{"formula": "α-cristobalite SiO2(101) with 4.9 single silanols per nm²", "case": "band of the rock of CH3 bonded to C (mixed with the rock of CH2 bonded to C and Ru; the higher in wavenumber of 2 such; one mode per cell) at the reacting site after the step O-H* + Ru(EtCp)(dmpd) → O-Ru(dmpd)* + EtCpH (dmpd = 2,4-dimethylpentadienyl), 1.6 nm² cell", "xc": "PBEsol", "remark": "such values missed their lab check in r2SCAN+rVV10; the product may have lower forms", "harmonic frequency [cm^-1]": 1038}